Computed values

Calculations on Ag₂CuPTe₄ [I-4, no. 82] with r2SCAN+rVV10 yield an average phonon frequency of the Ag atoms of 79 cm-1, an average phonon frequency of the Cu atoms of 134 cm-1, an average phonon frequency of the P atoms of 280 cm-1 and an average phonon frequency of the Te atoms of 107 cm-1.
With r2SCAN+rVV10, we obtain for AgBiO2 [P21/m] an average phonon frequency of the Ag atoms of 118 cm-1, an average phonon frequency of the Bi atoms of 106 cm-1 and an average phonon frequency of the O atoms of 378 cm-1.
With r2SCAN meta-GGA, we obtain for Gd$_{6}$OsO$_{12}$ [R$\bar{3}$, #148] an average phonon frequency of the Gd atoms of 137 cm-1, an average phonon frequency of the Os atoms of 191 cm-1 and an average phonon frequency of the O atoms of 401 cm-1.
Calculations on Sr4SbNTe [Cmcm] with r2SCAN+rVV10 yield an average phonon frequency of the Sr atoms of 111 cm-1, an average phonon frequency of the Sb atoms of 92 cm-1, an average phonon frequency of the N atoms of 340 cm-1 and an average phonon frequency of the Te atoms of 82 cm-1.
Calculations on Cu2AlSe2S [Cc] with r2SCAN meta-GGA yield an average phonon frequency of the Cu atoms of 135 cm-1, an average phonon frequency of the Al atoms of 304 cm-1, an average phonon frequency of the Se atoms of 160 cm-1 and an average phonon frequency of the S atoms of 268 cm-1.
With r2SCAN meta-GGA, we obtain for Zn4MnSe4S [Imm2] an average phonon frequency of the Zn atoms of 146 cm-1, an average phonon frequency of the Mn atoms of 164 cm-1, an average phonon frequency of the Se atoms of 159 cm-1 and an average phonon frequency of the S atoms of 254 cm-1.
With r2SCAN+rVV10, we obtain for Rb$_{6}$MgS$_{4}$ [P6$_{3}$mc, #186] an average phonon frequency of the Rb atoms of 76 cm-1, an average phonon frequency of the Mg atoms of 254 cm-1 and an average phonon frequency of the S atoms of 175 cm-1.
With r2SCAN meta-GGA, we obtain for Mg2ZnSeS2 [Cmc21] an average phonon frequency of the Mg atoms of 256 cm-1, an average phonon frequency of the Zn atoms of 144 cm-1, an average phonon frequency of the Se atoms of 149 cm-1 and an average phonon frequency of the S atoms of 244 cm-1.
Calculations on Mn$_{2}$Ge$_{3}$O$_{8}$ [C2/m, #12] with r2SCAN+U yield an average phonon frequency of the Mn atoms of 193 cm-1, an average phonon frequency of the Ge atoms of 284 cm-1 and an average phonon frequency of the O atoms of 490 cm-1.
Calculations on CaCu2Sn2 [C2/m] with r2SCAN meta-GGA yield an average phonon frequency of the Ca atoms of 132 cm-1, an average phonon frequency of the Cu atoms of 150 cm-1 and an average phonon frequency of the Sn atoms of 112 cm-1.
With r2SCAN meta-GGA, we obtain for monoclinic Cu$_{2}$GeS$_{3}$ an average phonon frequency of the Cu atoms of 119 cm-1, an average phonon frequency of the Ge atoms of 192 cm-1 and an average phonon frequency of the S atoms of 272 cm-1.
Calculations on Ca$_{2}$Sn$_{3}$O$_{8}$ [C2/m, #12] with r2SCAN meta-GGA yield an average phonon frequency of the Ca atoms of 220 cm-1, an average phonon frequency of the Sn atoms of 210 cm-1 and an average phonon frequency of the O atoms of 440 cm-1.
With r2SCAN+U, we obtain for Ba₂NiRuO₆ [R-3m, no. 166] a first moment of the normalized phonon density of states of 286 cm-1, a Debye temperature from the mean phonon frequency of 549 K, a largest frequency gap in the phonon band structure of 69 cm-1, an E$_{ZPE}$ of 53.2 meV atom⁻¹ and a constant-volume specific heat capacity at 298 K of 0.390 kJ/(kg K).
Calculations on MgSeO$_{3}$·2H$_{2}$O [P2$_{1}$/c, #14] with r2SCAN meta-GGA yield an average phonon frequency of the Mg atoms of 316 cm-1, an average phonon frequency of the H atoms of 1697 cm-1, an average phonon frequency of the Se atoms of 260 cm-1 and an average phonon frequency of the O atoms of 425 cm-1.
With r2SCAN meta-GGA, we obtain for NaP [P2$_{1}$2$_{1}$2$_{1}$, #19] an average phonon frequency of the Na atoms of 149 cm-1 and an average phonon frequency of the P atoms of 242 cm-1.
With r2SCAN meta-GGA, we obtain for YWN$_{3}$ [P2$_{1}$/m, #11] an average phonon frequency of the Y atoms of 177 cm-1, an average phonon frequency of the W atoms of 189 cm-1 and an average phonon frequency of the N atoms of 533 cm-1.